Calculated properties

AlClI2(ads) → AlI2(ads) + Cl(ads) over Cl-precovered (6.6 per nm²) Al/Co-terminated CoAl(110) (0.91 nm² surface supercell) was studied in rev-vdW-DF2 (remark: this method missed its lab check on clean surfaces' barriers; the program warned about an electronic state; the layer rearranges into a higher form than its reference, and a lower one may exist; any barrier to entering the layer is left out; no saddle was found on the path), where its barrier along the proposed path, relative to the gas-phase reactant equals -0.37 eV. Within PBEsol on HSE06 geometries, germanium at the aluminum position paired with an aluminum vacancy in AlN (charge 0, spin 1, about C1 symmetry, nucleus: Al with 4 N at 1.87 to 1.89 Å, 1.87 Å from the atom with the most spin, the lower in isotropic coupling's size of 2 such) is found to have a ²⁷Al C_Q of -3.06 MHz and a Voronoi spin population of the atom of 0.002 electrons. An O atom (bonded to 1 In, 1 Ga and 1 Zn; 3.12 Å from the defect) at interstitial H (charge -1; as H on metal; nearest metals Zn at 1.6 Å, Zn at 1.7 Å, Ga at 3.0 Å, Ga at 3.1 Å and Zn at 3.6 Å) in amorphous phase of In-Ga-Zn-O with 1:1:4 cation stoichiometry was studied in r2SCAN (remark: not checked against measurements; a learned potential made the glass; usually not the lowest form at this charge; without the cell's charged background, about 0.2 eV higher per unit of positive charge; with the core hole its sign may differ), where its ΔE_B(O 1s, initial state) with respect to the pristine-film O average equals 0.05 eV and its defect-induced initial-state shift in the O 1s binding energy of the same atom equals 0.27 eV. Germanium at the hafnium position in zircon-type HfSiO4 (charge +1, spin 1/2, about C1 symmetry, nucleus: O with 1 Si at 1.61 Å and 2 Hf at 2.11 to 2.24 Å, 2.61 Å from the atom with the most spin) was studied in HSE06, where its oxygen-17 hyperfine interaction tensor eigenvalue closest to zero equals 5.14 MHz, its principal component of A(¹⁷O) with the second-largest magnitude equals 5.27 MHz, its ¹⁷O principal hyperfine coupling constant (largest in magnitude) equals -18.3 MHz and its core spin-polarisation contribution to A_iso(¹⁷O) equals 6.40 MHz. a free-standing TiO2(110) thin film (rutile, P42/mnm, 6 cation layers) (2 Ga_Ti and 1 V_O in a bare 2×1 cell of 38 Å², dopants in the first subsurface cation layer) was studied in one-shot HSE06 on r2SCAN+rVV10 orbitals and geometries (remark: the same calculation in r2SCAN+rVV10 missed its lab check), where its ΔE_seg(Ga) relative to the middle of the film, < 0 if favorable equals 0.042 eV per Ga. Within PBEsol, the step along [-111] on the (211) surface of W in Im-3m (unreconstructed, one layer high, from the vicinal (523) surface with terraces 11.2 Å wide, mean over the W atoms with 12 neighbours within 3.28 Å) is found to have an outward relaxation perpendicular to the vicinal surface relative to the bulk-terminated position of 0.03 angstrom, a mean signed deviation of bond lengths from their bulk values of -0.7 % and a centre of the occupied d band (ε_d − E_F) of -2.69 eV. Within r2SCAN + harmonic transition-state theory, a Ge dangling bond backed by two Si and one Ge near the interface of SiO2 on relaxed Si0.25Ge0.75(001) (1.4 Å into the Si0.25Ge0.75 from interface 1, total charge 0, reaction: Ge• + HCl → Ge-Cl + H) (remark: one path at one site in one model; the released atom ends up bonded, not free; only H's modes are counted; no tunnelling; not checked against measurements) is found to have a deuterium kinetic isotope effect (k_H/k_D) on the forward rate constant at 125 °C of 3.7, a deuterium kinetic isotope effect (k_H/k_D) on the forward rate constant at 400 °C of 2.3, a H/D KIE for the reverse step at 125 °C of 2.7 and a H/D KIE for the reverse step at 400 °C of 1.9. Within r2SCAN+rVV10//rev-vdW-DF2, SiH2I2 on Ru/Si-terminated RuSi(110) (CsCl type) with 7.2 Cl/nm² precoverage (0.97 nm² surface supercell) (remark: the same calculation in rev-vdW-DF2 missed its lab check on clean surfaces; the layer rearranges into a higher form than its reference, and a lower one may exist; an adsorbed state may be short-lived) is found to have an adsorption energy (negative values indicate binding) of -0.83 eV. Within HSE06 ΔSCF on r2SCAN geometries, a Zn atom (neighbours O at 1.94, 1.96, 1.96 and 1.96 Å; nearest metal Ga at 3.11 Å; 3.59 Å from the defect) at an O vacancy (charge +2; the missing O was bonded to 2 Ga and 1 Zn; nearest metals Ga at 2.0 Å, Ga at 2.1 Å, Zn at 2.1 Å, Ga at 2.2 Å and Ga at 3.2 Å) in amorphous Ga-Zn oxide (Ga:Zn = 1:1) (remark: not checked against measurements; a learned potential made the glass; includes a lasting rearrangement of the glass; without the cell's charged background, about 0.2 eV higher per unit of positive charge) is found to have an E_B(Zn 2p) − ⟨E_B(Zn 2p, defect-free film)⟩ of -0.62 eV. Within r2SCAN, an In atom (bonded to 5 O; 3.43 Å from the defect) at an O vacancy (charge +2; the missing O was bonded to 1 In and 2 Ga; nearest metals Ga at 1.9 Å, Ga at 2.1 Å, In at 2.4 Å, In at 3.4 Å and In at 3.6 Å) in amorphous In-Ga oxide (In:Ga = 1:1) (remark: such values missed their lab check, which had only other elements; a learned potential made the glass) is found to have a nuclear quadrupole interaction constant C_Q(¹¹⁵In) of -179 MHz and an EFG asymmetry parameter η of 0.81. Within r2SCAN on r2SCAN+rVV10 geometries, an N atom (bonded to O and Co, and to 3 Mo of the surface) of intact adsorbed Co(CO)3(NO) on uncovered (110) face of molybdenum (at a coverage of 0.89/nm²) is found to have a net Bader charge of the nitrogen atom in the ground state of -0.70 e, a Q_Bader of N (final state, incl. core-hole charge) of -0.77 e and an adsorbate Bader electron gain in the core-hole state (overstates charge transfer) of 0.90. A Ga atom (bonded to 4 O; to 5 O without the defect; 2.49 Å from the defect) at an O vacancy (charge +2; the missing O was bonded to 4 Ga; nearest metals Ga at 2.0 Å, Ga at 2.1 Å, Ga at 2.5 Å, Ga at 2.7 Å and Ga at 3.1 Å) in Ga2O3 with an amorphous structure was studied in r2SCAN (remark: not checked against measurements; a learned potential made the glass; without the cell's charged background, about 0.2 eV higher per unit of positive charge; with the core hole its sign may differ), where its ΔE_B(Ga 1s, initial state) with respect to the pristine-film Ga average equals 0.15 eV and its defect-induced initial-state shift in the Ga 1s binding energy of the same atom equals 0.25 eV.